Calculated properties

MACE-MPA-0 (machine-learned potential) gives Al6Ge5 [R-3c, rhombohedral] a lowest q = 0 optical phonon frequency ν_opt (minus sign if imaginary) of 39.47 cm-1.
evGW0@r²SCAN gives BaBO3 [P1, triclinic] a calculated band gap E_g of 6.1 eV.
r2SCAN meta-GGA predicts that NbRuAs [F-43m] has a cell volume per atom of 17 Å3/atom.
DFT (PBEsol) gives Ca2Br3F [Pn-3m] a harmonic average of the effective mass of holes over crystal directions of 0.664 m0 and a maximum phonon frequency at Γ (simulation cell) of 243.3 cm-1.
DFT (PBEsol) gives KBiO2 [C2/c, monoclinic] a static dielectric constant κ of 13.
OFR2 gives La3CoSn [Pm-3m, cubic] ((111) biaxial strain, ε = -1.6%) a cell volume per atom of 28 Å3/atom.
r²SCAN+SOC predicts that Sc4P3Se [Pm-3m] has a cell volume per atom of 19 Å3/atom.
DFT-LDA gives Ag2B2Te3Se [C2] an E_form of 0.2 eV per atom.
r2SCAN meta-GGA gives HAlS2 [R3m] a cell volume per atom of 17 Å3/atom.
HISS predicts that CuAgHgGeSe3Te [P1, triclinic] has a mixing energy relative to Ag2HgGeSe3Te and Cu2HgGeSe3Te in the Cm structure of 2.965 meV atom⁻¹.
DFT-LDA gives CdGa2Te4 [R-3m] a calculated band gap E_g of 0.0 eV.
HSE06 hybrid DFT predicts that AgGaSeTe [Cc, monoclinic] (under 1.5 GPa pressure) has a longest Ga bond length in the first coordination shell of 2.609 Å and a volume change of -2.821 %.
rMS-RPBEl predicts that NbMoPd [P4/nmm, tetragonal] has a density of states N(E) averaged over approximately E_F ± 0.2 eV of 0.646 states/eV per atom.
PBE0+SOC predicts that AgGa2SbTe2 [I-4m2] has a calculated band gap E_g of 0.8 eV.
DFT (PBEsol) predicts that CrB-type ZrAl [Cmcm] has a cell volume per atom of 19 Å3/atom.
r2SCAN meta-GGA gives Au7Sn [Fm-3m] a lowest q = 0 optical phonon frequency ν_opt (minus sign if imaginary) of 31.34 cm-1.
r2SCAN meta-GGA predicts that RhNiAl2 [Pmma, orthorhombic] has a density of states N(E) averaged over approximately E_F ± 0.2 eV of 0.414 states/eV per atom and a relative energy E_rel (reference: P4/mmm structure) of 2.83 meV atom⁻¹.
HISS predicts that InSbSeTe2 [C2/m, monoclinic] (+3% axial strain along [010] at fixed cross-section) has a calculated band gap E_g of 0.5 eV.
r2SCAN meta-GGA gives BaSrAuSb [F-43m, cubic] a CBM effective mass of 0.18 m0.
HSE06 hybrid DFT predicts that Mo4GaGe [P4/mmm, tetragonal] (remark: doubtful: it includes the strain energy of another functional's geometry) has an E_form of 0.0 eV per atom.
DFT-LDA predicts that CsAgO2 [Pmmm, orthorhombic] has a CBM effective mass of 0.69 m0.
mBEEF predicts that BaHgAsH [P4/nmm, tetragonal] (remark: doubtful: it relaxed to a cell whose proportions differ from the given one's by over 8%) has an E_form of -0.6 eV per atom.
SevenNet-0 (machine-learned potential) predicts that BaCdCO3F2 [P63/m] (remark: without LO-TO splitting) has a highest phonon wavenumber at q = 0 (without LO–TO splitting) of 1408 cm-1.
vdW-DF3-opt2 gives Al4Sb3As [R-3m] a cell volume per atom of 22 Å3/atom.
MACE-MPA-0 (machine-learned potential) gives La2CoNiO6 [R-3] a maximum phonon frequency at Γ (simulation cell) of 384.0 cm-1 and a mixing energy relative to LaNiO3 and LaCoO3 in the R-3c structure of -24.27 meV atom⁻¹.
rev-vdW-DF2 predicts that Ba4Tl3InAs4 [Cm, monoclinic] (remark: doubtful: it includes the strain energy of another functional's geometry) has an E_form of -0.7 eV per atom.
r2SCAN meta-GGA gives Ta2Co [I4/mcm, tetragonal] ((001) plane strained biaxially by -3%, remaining dimensions unchanged) an average distance from each atom to its closest neighbor of 2.520 Å, a minimum first-shell distance around Co of 2.483 Å and a longest Co bond length in the first coordination shell of 2.538 Å.
PET-OMAD-S+D3(BJ) (machine-learned potential) gives Al3BN2P2 [P-4m2] a cell volume per atom of 13 Å3/atom.
PET-MAD-S 1.6 (machine-learned potential) gives ScGaAl [Pmma, orthorhombic] a bulk modulus of 83 GPa.
PET-OMAD-S (machine-learned potential) gives ordered MgS0.6Se0.4 [Cm, monoclinic] ((001) biaxial strain, ε = +1.2%) a strain energy of 1.136 meV atom⁻¹ and an average of the two in-plane principal stresses (tension taken as positive) of 0.645 GPa.
GW (G0W0@r²SCAN) predicts that alpha-NaFeO2-type SrHfN2 [R-3m, rhombohedral] has a calculated E_g^dir of 1.555 eV.
DFT-LDA gives In3Al2As2Sb3 [Imm2] a cell volume per atom of 29 Å3/atom.